DFT results

monoclinic Co1 Sn1 (No. 12)
functional: r2SCAN
formation energy: 0.10 eV atom⁻¹
experiment: Co1 Sn1 (P6/mmm): formation enthalpy = -7 kcal/mol (298 K)

AuCu2AsSe4 (P-42m)
functional: MS-B86bl
cell volume per atom: 20.6 Å³ per atom

monoclinic Fe2 O12 Se3 (No. 14)
functional: r2SCAN
remark: not the ground state
cell volume per atom: 13.5 Å³ per atom

CoPtSi4 (P4/mmm)
functional: r2SCAN
electronic DOS in a window of about ±0.2 eV centered on the Fermi energy: 0.194 states/eV per atom

orthorhombic As2 Cs1 Mg3 P1 Zn1 (No. 25), (010) biaxial strain, ε_∥ = -1.5%, ε_⊥ = 0
functional: HSE06
conduction-band effective mass: 0.32 m_0

Nb2TaVGe2 (Immm)
functional: MACE-MPA-0 (machine-learned potential)
G_VRH: 63.88 GPa
Hill Young's modulus E_H: 170.9 GPa
polycrystalline Poisson's ratio ν (Hill average): 0.337
aggregate compressional wave velocity V_P: 5.229 km/s
transverse wave speed c_T in a polycrystalline solid: 2.590 km/s
elastic Debye temperature θ_D: 340.9 K

rhombohedral Sb1 Sc1 Se1 Te2 (No. 160)
functional: rev-vdW-DF2
computed lowest direct bandgap: 0.301 eV

orthorhombic Au3 Ge1 S4 (No. 31)
functional: LDA
electronic DOS in a window of about ±0.4 eV centered on the Fermi energy: 0.478 states/eV per atom

trigonal Mg1 O3 Sn2 (No. 156)
functional: r2SCAN
calculated density: 4.613 g cm⁻³
mean nearest-neighbour distance: 2.095 angstrom
unit-cell parameter a: 3.359 angstrom
average distance from the Sn site to its 4 nearest neighbors: 2.456 angstrom

rhombohedral ordered HgS0.6Se0.2Te0.2 (No. 160)
functional: SevenNet-l3i5 (machine-learned potential)
lowest optical phonon frequency at Γ (imaginary shown as negative): -99.72 cm-1

FeMn2PtNi4 (Pmmm)
functional: r2SCAN
remark: not the ground state
cell volume per atom: 12.2 Å³ per atom

orthorhombic ordered EuMg0.5Zn0.5Al3 (No. 21)
functional: HISS
cell volume per atom: 21.9 Å³ per atom

orthorhombic Al2 Au1 Pd6 (No. 69)
functional: HSE12
computed band gap E_g: 0.00 eV

tetragonal F5 Fr2 Pd1 (No. 123)
functional: r2SCAN
cell volume per atom: 23.2 Å³ per atom

trigonal S5 Se1 Sn3 (No. 156)
functional: rev-vdW-DF2
formation energy: -0.22 eV atom⁻¹

orthorhombic ordered MgAs0.5Sb1.5 (No. 36)
functional: PBEsol
formation energy: 0.02 eV atom⁻¹

tetragonal Ga1 Pd4 Pt4 (No. 139)
functional: HSE06
computed band gap E_g: 0.00 eV

orthorhombic Hf1 Mn2 O8 Te1 (No. 65), antiferromagnetic order between adjacent (001) planes
functional: r2SCAN
cell volume per atom: 11.4 Å³ per atom

PbSn2Mg2Te5 (I4mm), +3% uniaxial strain along [110], other dimensions held
functional: HSE06
computed band gap E_g: 0.74 eV

trigonal Al6 Ir1 Mo4 Rh1 (No. 164)
functional: PET-OMAD-S (machine-learned potential)
remark: without LO-TO splitting
ω_max(Γ): 581 cm-1

orthorhombic La2 Sn2 Zr1 (No. 71)
functional: r2SCAN
cell volume per atom: 30.6 Å³ per atom

monoclinic ordered PtRuGe0.5Si1.5 (No. 6), same cell size and shape as Pt2Ni2GeSi3
functional: r2SCAN
electronic DOS in a window of about ±0.2 eV centered on the Fermi energy: 0.546 states/eV per atom

Fe5Pb (P4/mmm), no spin
functional: HSE06
remark: doubtful: it includes the strain energy of another functional's geometry
total energy with respect to the ferromagnetically initialised solution: 2259 meV per Fe atom

Cd4Zn2S3Te3 (Cm), -1% biaxial strain in the (001) plane
functional: r2SCAN
strain energy: 1.960 meV per atom
direction-averaged in-plane stress σ_ip (positive for tension): -1.009 GPa